Simulation summary

BuSH adsorbed on bare TiN(100), coverage 0.86 per nm², intact by vdW-DF2 -> shortest S(adsorbate)-Ti(surface) bond length 2.81 Å